Computed values

[harmonic transition-state theory on RPBE//rev-vdW-DF2] elementary step SiH2Cl2* → SiHCl2* + H* on the Si-precovered (15.8 per nm²) Si-terminated PtSi(011) surface, axes b < a < c, periodic surface cell of 1.58 square nanometres (remark: the search may have missed a lower arrangement of the layer): log10 of the probability of reaction per surface impingement from the gas at 300 °C = -12.1
[r²SCAN] V_O–N complex near the a-ZrO2/a-SiO2 interface, 0.3 Å deep in a-ZrO2, measured from interface 1 (remark: one site in one model; a metastable level in HSE06; the glass itself may hold the carrier; the same calculation in HSE06 missed its lab check): ε(+1/0) − E_VBM, a-ZrO2 = 0.86 eV, ε(0/-1) − E_VBM, a-ZrO2 = 0.98 eV
[r²SCAN] bixbyite yttrium(III) oxide, Ca–N complex (CaY–NO), most stable configuration of each charge state (remark: not checked against measurements): double donor level (+/2+) above E_v = 1.28 eV, pressure coefficient of the (+2/+1) charge transition level with respect to the valence band edge = -27 meV/GPa, ∂(E_CBM − ε(+2/+1))/∂P = 54 meV/GPa
[PBEsol on HSE06 geometries] periclase (magnesium monoxide), B–Ga complex (BMg–GaMg), charge +1, spin 1/2, about Cs symmetry, nucleus: Mg with 6 O at 2.04 to 2.12 Å and 1 B at 2.53 Å, 2.53 Å from the atom with the most spin (remark: this charge is never the stable one; the isotropic part lacks core polarization): A_iso(²⁵Mg) = -6.70 MHz, anisotropic ²⁵Mg hyperfine coupling constant b (A∥ = a + 2b) = -0.13 MHz
[r²SCAN molecular dynamics] fluorinated monoclinic ZrO2(001), with 7.5 bridging F per nm², recoil ejection of ZrF from the surface, kick along the outward normal to the group ZrF as a whole with ligands that it shared with its neighbours, which has 4 Zr-O, 1 Zr-F and 1 F-Zr bonds to the surface and whose Zr lies 1.14 Å below the highest atom, 1.07 nm² cell at 0 K, one trajectory after a recoil of 12.28 eV, the departing fragment being the kicked atoms with any ligands that hung on them, less any that have broken away (remark: may be off, as the trajectory didn't conserve energy well): magnetization inside the outgoing fragment's atomic spheres at 13.1 fs = 0.00 Bohr magnetons, magnetization inside the outgoing fragment's atomic spheres at 24.33 fs = 0.00 Bohr magnetons, magnetization inside the outgoing fragment's atomic spheres at 39.8 fs = 0.00 Bohr magnetons, magnetization inside the outgoing fragment's atomic spheres at 56.89 fs = 0.00 Bohr magnetons, magnetization inside the outgoing fragment's atomic spheres at 79.88 fs = 0.00 Bohr magnetons, magnetization inside the outgoing fragment's atomic spheres at 111.5 fs = 0.00 Bohr magnetons
[r²SCAN] cubic scandium(III) oxide (Ia-3), vacancy–H complex (V_{Sc}–H_{i}), charge -2, C1 symmetry, local vibrational mode: the 3rd highest of 3, a bend or wag of H across its bond to O: ν_harm = 755 1/cm, harmonic frequency ω with an O atom 0.98 Å away from the defect's H labeled as ¹⁸O instead of ¹⁶O = 752 1/cm
[transition-state theory on HSE06-D3(BJ)//r²SCAN+rVV10] monolayer WSe2, etch step ClF3(g) → ClF2 (near the surface, with no covalent bond to it) + F (on 1 Se), where the ClF2 is held as an anion (ClF3 breaking its Cl-F bond), 1.51 nm² cell (remark: not checked against measurements; its electronic state is in doubt): log10 of the elementary-step rate per free surface site in s⁻¹ from the gas at p = 1 Torr and T = 25 °C = -0.1, log10 of the elementary-step rate per free surface site in s⁻¹ from the gas at p = 1 Torr and T = 250 °C = 0.9, log10 of the elementary-step rate per free surface site in s⁻¹ from the gas at p = 1 Torr and T = 600 °C = 1.7, log10 of the rate constant in s⁻¹ for passage from the adsorbed state through the TS at 25 °C = 5.2, log10 of the rate constant in s⁻¹ for passage from the adsorbed state through the TS at 250 °C = 8.4, log10 of the rate constant in s⁻¹ for passage from the adsorbed state through the TS at 600 °C = 10.1
[r²SCAN+rVV10//rev-vdW-DF2] bond scission in AlH(CH3)2* to give AlH(CH3)* and CH3* on Al-terminated RuAl(100) with a pre-existing Ru adlayer of 22.3 atoms per nm², periodic surface cell of 1.07 square nanometres (remark: the same calculation in rev-vdW-DF2 missed its lab check on clean surfaces' barriers; a bond is so stretched that an adsorbate may be little more than its pieces; the program warned about an electronic state; the surface itself rearranges; the layer rearranges into a lower form than its reference; the layer has a lower arrangement that the search missed; the layer is metastable; further bonds break past the saddle): E_TS − E(separately adsorbed products) = 0.53 eV
[BEEF-vdW on rev-vdW-DF2 geometries] adsorbate-free Pd(111) surface, ordered monolayer of the amine C12H27N (R-NH2 → RNH2*, R = dodecyl) (remark: this kind of calculation missed its lab check; r2SCAN+rVV10's magnetism here may be an artefact): grafting density giving the lowest per-molecule energy (of 3.81, 4.36 and 5.09) = 3.81 molecules/nm²
[DD-PBE0 on HSE06 geometries] rutile (titanium(IV) oxide), Al–H complex (Al_{Ti}–H_{i}), charge +1, spin 1/2, about C1 symmetry, nucleus: O with 1 Al at 1.94 Å and 2 Ti at 2.14 to 2.16 Å, with the most spin: isotropic hyperfine parameter a for ¹⁷O = -41.9 MHz, uniaxial hyperfine constant b of the oxygen-17 nucleus (A∥ = a + 2b) = -121 MHz, ¹⁷O quadrupole coupling constant = -12.7 MHz, ∫(ρ↑ − ρ↓) dV over the atom's Voronoi cell = 0.806 electrons
[PBEsol + defect scattering theory] Al5W (P6322), N–vacancy complex (N_{i}–V_{Al}), Al vacancy at the 6g site (remark: not checked against measurements; only the initial slope, as a whole at.% may add far less; may not be converged with the cell's size; probably only metastable against splitting into two defects): orientationally averaged specific residual resistivity (dilute limit) = 30.1 μΩ cm per at.%
[RPBE//rev-vdW-DF2] CHC(ads) → C2(ads) + H(ads) on Ru(0001) at a F precoverage of 11.8 nm⁻², periodic surface cell of 1.02 square nanometres (remark: the layer rearranges into a higher form than its reference, and a lower one may exist): E_TS − E(separately adsorbed products) = 0.69 eV
[harmonic transition-state theory on optB88-vdW//rev-vdW-DF2] the reaction Rh(EtCp)(chd)* + O* → Rh(chd)* + cyclo[C(CH2CH3)(O)CHCHCHCH]* on Rh(211) precovered with 7.9 O per nm², 1.78 nm² cell, chd: 1,3-cyclohexadiene (remark: the same calculation in rev-vdW-DF2 missed its lab check on clean surfaces' barriers; the layer rearranges into a higher form than its reference, and a lower one may exist; an adsorbate's ring lies on the surface, and has nearly left its metal; the surface itself rearranges; DFT didn't follow the whole path; may be too fast, as any rise to the separated fragments isn't counted): log₁₀(k_1/s⁻¹), forward step, per site with θ = 1 for each adsorbed reactant, T = 200 °C = -2.5, log₁₀(k_1/s⁻¹), forward step, per site with θ = 1 for each adsorbed reactant, T = 300 °C = 0.2, log₁₀(k_1/s⁻¹), forward step, per site with θ = 1 for each adsorbed reactant, T = 400 °C = 2.2
[DD-PBE0 on r²SCAN geometries] an extra Ag atom in hydrogenated amorphous silicon carbonitride (SiCN:H) with 21% H, charge 0, mean over cells (remark: not checked against measurements; the glass is a bond-switching model; charge or spin leaves the guest in some cells; the guest binds to a flaw of the glass in some cells; a lower path may be missing): E_m for migration 10 Å away from the lowest-energy site = 2.10 eV
[harmonic transition-state theory on rev-vdW-DF2] the reaction O2* → 2 O* on Ir(111) precovered with 1.9 (Cp) per nm², 1.61 nm² cell (remark: this method missed its lab check on clean surfaces' barriers; the layer has a lower arrangement that the search missed; any barrier to entering the layer is left out): base-10 logarithm of the reaction probability per incident gas molecule at 300 °C, if not blocked by the layer = 0.0
[RPBE ΔSCF on r²SCAN+rVV10 geometries] bare Co(0001) slab, surface Co atom (bonded to 9 Co, and to Al of the adsorbate; level with the adsorbate-free surface's top heavy atom; one of 3 alike) beside reacted AlHMe2 (split into CH3Al (on Co), H (on Co) and CH3 (on Co)), at a coverage of 1.19/nm² (remark: its lab check passed, but had no case like this; its calibration, in a metal, may not carry over; other products may be lower; about the mean of a spin-split line): Co 2p3/2 core-level binding energy relative to E_F (calibrated against one experimental peak) = 778.19 eV